Pt2Fe7 (P-31m, no. 162) was studied in r²SCAN (remark: doubtful: the cells may be in different spin or electronic states, so their differences needn't come from the stated change), where its mean distance from the Pt site to its 12 nearest neighbours equals 2.666 Å. Within GGA-PBEsol, FeCo3Pt2 (P2/m, no. 10) is found to have a mean distance from the Pt site to its 12 nearest neighbours of 2.614 Å.